Crystal & Space group & Functional & V/N [A^3/atom] \\
\hline
K$_2$Pd$_2$In & P4/nmm & r2SCAN & 39.6 \\
HgTaS$_2$ & Aem2 & rev-vdW-DF2 & 21.9 \\
Li$_2$Si & R-3m & r2SCAN & 16.8 \\
Pd3Tl2Se2 & R-3m & r2SCAN+rVV10 & 20.7 \\
Tl2HgSiTe4 & I-42m & r2SCAN+rVV10 & 31.4 \\
Ge$_2$TeBr$_2$ & R-3m & r2SCAN+rVV10 & 28.1 \\
RbAsH$_2$ & Pc & PBEsol & 19.9 \\
AuAl$_9$ & Cmcm & r2SCAN & 16.7 \\
calcium magnesium nitride (CaMg$_2$N$_2$) & P-3m1 & vdW-DF3-opt2 & 13.1 \\
CdInAlTe$_4$ & I-4 & r2SCAN+rVV10 & 33.6 \\
K$_3$InSbAs & Pmc2$_1$ & r2SCAN & 32.5 \\
Zn$_4$N$_2$Te & I-4 & r2SCAN & 20.4 \\